Simulation summary

Rh2Pt3Se10 [P-3m1] by r2SCAN+rVV10 -> calculated band gap 0.00 eV
Mg2NiIn8 [P4/mmm] by r2SCAN -> shear modulus 12.7 GPa, Young's modulus 35.3 GPa, Poisson ratio 0.39, density 6.79 g/cm³, hydrostatic bulk modulus 52.0 GPa, universal anisotropy index 1.0
double perovskite OsSm2LiO6 by r2SCAN -> elastic constant (C44) 93.1 GPa, elastic constant (C55) 69.2 GPa, elastic constant (C66) 62.8 GPa, elastic constant (C15) 3.9 GPa, elastic constant (C25) -1.6 GPa, elastic constant (C35) -3.2 GPa
MgSr3 [P4/mmm] by r2SCAN -> mean Bader basin volume (Sr) 42.1 Å³, mean Bader basin volume (Mg) 61.5 Å³
Pt2VGe [Pmma] by r2SCAN (remark: metallic, and in good metals electrons carry most of the heat) -> bulk over shear modulus 2.44, longitudinal sound speed 4.51 km/s, transverse sound speed 2.32 km/s, mean sound speed 2.60 km/s, Debye temperature 311 K, minimum lattice thermal conductivity 0.82 W/(m K)
Fe4RhAl5 [Pmmm] by r2SCAN -> elastic constant (C11) 244 GPa, elastic constant (C12) 122 GPa, elastic constant (C13) 69.5 GPa, elastic constant (C22) 157 GPa, elastic constant (C23) 111 GPa, elastic constant (C33) 334 GPa
Na2(NH3)2B12H12 [P-3m1] by r2SCAN+rVV10 -> quadrupole coupling size (N) 3.75 MHz, highest NQR line (N) 2.82 MHz
Al2Rh4CrSc [P4/mmm] by r2SCAN -> mean Bader basin volume (Sc) 9.1 Å³, mean Bader basin volume (Cr) 9.9 Å³, mean Bader basin volume (Rh) 20.3 Å³, mean Bader basin volume (Al) 6.6 Å³
BaCo3C4O12 [R3] by r2SCAN+U -> energy of formation -1.72 eV/atom
MnLiK2Br5 [Cmc21] by r2SCAN+U+rVV10 -> electrons per atom (filled shells, K 3p) 6.0, band centre from the valence band top (filled shells, K 3p) -11.78 eV, electrons per atom (filled shells, Mn 3d) 5.2, band centre from the valence band top (filled shells, Mn 3d) -3.03 eV, electrons per atom (filled shells, Br 4p) 5.7, band centre from the valence band top (filled shells, Br 4p) -1.24 eV
PbCrPuO6 [P-31c] by r2SCAN+U -> magnetisation 0.36 T
CuNH3Cl [I213] by r2SCAN+rVV10 -> energy of formation -0.54 eV/atom